DFT results

According to RPBE on rescaled r²SCAN geometries, a free-standing 1.21 nm thick (110) film of NiAl in Pm-3m (6 atomic layers, with 8.6 Cl atoms/nm² adsorbed in an ordered layer on the top face, 300 K, current along [1-10]) (remark: not checked against measurements; the adsorbed atoms are so close that they probably repel and overlap) has a ballistic conductance per unit width at E − E_F = -0.2 eV of 9.47 G₀/nm, a ballistic conductance per unit width at E − E_F = -0.1 eV of 9.81 G₀/nm, a ballistic conductance per unit width at E − E_F = +0.1 eV of 11.4 G₀/nm and a ballistic conductance per unit width at E − E_F = +0.2 eV of 11.2 G₀/nm.
At the ωB97M-V//ωB97X-D3(BJ) level, dissociative electron ionisation of an isolated TeOF3 molecule into TeF3⁺, atomic oxygen and 2 outgoing electrons (remark: not checked against measurements) shows a thermochemical threshold E_th(0 K) of 11.41 eV.
According to PBEsol on HSE06 geometries, a substitutional nickel atom in Si (charge -2, spin 1, about C3v symmetry, nucleus: Ni with 4 Si at 2.25 to 2.26 Å, part of the defect and with the most spin) has a net unpaired spin inside the atomic Voronoi polyhedron of 0.624 electrons.
At the HSE06 hybrid DFT level, substitutional N on the O site in amorphous Ga-Zn-O (Ga:Zn = 2:1) (at an O site originally bonded to Ga at 1.94 Å, Zn at 1.97 Å, Zn at 1.98 Å, Ga at 2.13 Å, Fermi level at the conduction band minimum, against ½N2 and ½O2) (remark: a learned potential made the glass; not checked against measurements, and a related check on crystals missed; a single hole may be bound too weakly; one site in one model) shows a formation energy in charge state 0 of 4.85 eV.
According to transition-state theory on HSE06-D3(BJ)//r²SCAN+rVV10, HfCl4 adsorbed on a full inhibitor layer of CF3COOH (bound by CF3COOH + OH* → C2O2F3* + H2O; 4.2 per nm²), less one molecule per cell, on amorphous HfO2 with 6.7×10¹⁴ OH/cm² (1.19 nm² cell, gas at 10 Pa) (remark: not checked against measurements; one patch of a glass that a learned potential made; with estimated vibrations) has a log₁₀ of the equilibrium fractional surface coverage of the undissociated molecule at 250 °C, reactions excluded of -6.7.
According to TASK on r²SCAN geometries, SiGe (F-43m) with Sb on 3.7% of the Ge sites (8.7×10²⁰ cm⁻³) (ordered alloy, periodic array of neutral dopants, at the undoped r2SCAN lattice, no spin-orbit coupling) (remark: the same calculation in HSE06 missed its lab check) has a computed band gap change of the undoped host at the same electron concentration in a jellium background of -0.029 eV, an optical mass of the pristine host at the same free-electron density with compensating jellium of 0.359 mₑ and a bare free-carrier plasmon energy of the impurity-free host with the same number of added electrons in jellium of 1.82 eV.
At the binary-encounter-Bethe (BEB) theory on Hartree-Fock orbitals with an ωB97M-V threshold level, gaseous CF3COOH (name: trifluoroacetic acid) (remark: not checked against measurements) shows a total ionization cross section at an incident electron energy of 100 eV of 8.17 Å², a total ionization cross section at an incident electron energy of 200 eV of 7.59 Å², a total ionization cross section at an incident electron energy of 500 eV of 5.05 Å² and a total ionization cross section at an incident electron energy of 1000 eV of 3.22 Å².
According to r2SCAN meta-GGA, Zr at the coincidence interface of Cu(111) with Ta-terminated trigonal Ta2N(0001) (one solute atom per 0.72 nm², matched at 13:9 surface cells, rotated by 13.9°, Ta2N strained by -1.2% and -1.2%) (remark: this method missed its lab check; an idealized interface, with no sites tried inside the Ta2N; the conductor would break within itself first) has a change in Griffith work of interfacial separation per solute atom (Rice-Wang, negative if embrittling), solute on the copper fracture surface of -0.02 eV and a W_sep(segregated) − W_sep(clean), solute on the Cu free surface of 0.00 J/m^2.